According to HISS, Ag3CoNi4 (Cmmm) (remark: doubtful) has a volume of 14.6 Å³/atom. According to rev-vdW-DF2, GeSeTe (P1) has a bulk modulus of 24 GPa. According to r²SCAN, Ag2BiSnTe4 (Imma) (ordering with Imma symmetry, 46% of pairs unlike) has a density of 7.624 g/cm³, a mean distance to the nearest neighbour of 3.024 Å, a lattice constant a of 8.643 Å, a lattice constant b of 8.663 Å and a lattice constant c of 12.26 Å. According to HSE06, MgO6Sc2Sn (R3) has a computed smallest direct gap of 5.482 eV. At the LDA level, rock-salt CdTe (Fm-3m) (-0.75% biaxial strain in the (110) plane) shows a density of states within about 0.2 eV of the Fermi level of 0.500 states/eV per atom and a mean Fermi velocity of 5.737 10⁵ m/s. According to rSCAN, Cs2HfCl4Br2 (C2/m) (remark: doubtful: it includes the strain energy of another functional's geometry) has a formation energy of -2.20 eV/atom. At the r²SCAN level, AlCo5Mo2 (Amm2) (remark: doubtful: it includes the strain energy of another functional's geometry) shows a formation energy of 0.05 eV/atom. At the SOGGA level, AlMg2Zn (P4mm) shows a lowest optical phonon at the zone centre (negative if imaginary) of 121.5 cm⁻¹.